a mean-field microkinetic model on optB88-vdW//rev-vdW-DF2 (worse than guessing on published processes) gives thermal ALD of MoSi2 on Mo/Si-terminated tetragonal MoSi2(110) from MoOCl4, then SiHCl3, then H2 (doses: 10 Pa for 2 s then 100 Pa for 10 s then 100 Pa for 10 s, with 5 s purges) (remark: this model missed its lab check; some by-products' volatility is assumed; self-limited growth; the amount may depend on the film's assumed reach) a net growth per cycle (GPC) of Mo at 400 °C of 3.8 atoms/nm² and a net growth per cycle (GPC) of Si at 400 °C of 7.7 atoms/nm².

a mean-field microkinetic model on RPBE//rev-vdW-DF2 (worse than guessing on published processes) gives thermal ALD of Mo on Mo(110) from MoH2Cp2, then H2 (doses: 10 Pa for 2 s then 100 Pa for 10 s, with 5 s purges) (remark: this model missed its lab check; the precursor already loosens a ligand as it lands; the model has no sink for the precursor's carbon, so any that stays limits growth; no growth of Mo, with solid C favoured; that may be false, as this functional puts deposition too far uphill) a net growth per cycle (GPC) of Mo at 300 °C of 0.0059 atoms/nm² and a net growth per cycle (GPC) of Mo at 400 °C of 0.059 atoms/nm².

a mean-field microkinetic model on optB88-vdW//rev-vdW-DF2 (worse than guessing on published processes) gives a thermal (non-plasma) ALD process for Mo5Si3 on Si-terminated Mo5Si3(110) with sequential bis(cyclopentadienyl)molybdenum dihydride and SiH4 exposures (doses: 10 Pa for 2 s then 100 Pa for 10 s, with 5 s purges) (remark: this model missed its lab check; the model has no sink for the precursor's carbon, so any that stays limits growth; no growth of Mo5Si3, with solid SiC favoured; that may be false, as this functional puts deposition too far uphill) a net growth per cycle (GPC) of Mo at 100 °C of 0.00 atoms/nm², a net growth per cycle (GPC) of Si at 100 °C of 0.00 atoms/nm², a net growth per cycle (GPC) of Mo at 200 °C of 0.00 atoms/nm², a net growth per cycle (GPC) of Si at 200 °C of 0.00 atoms/nm², a net growth per cycle (GPC) of Mo at 300 °C of 0.00 atoms/nm² and a net growth per cycle (GPC) of Si at 300 °C of 0.00 atoms/nm².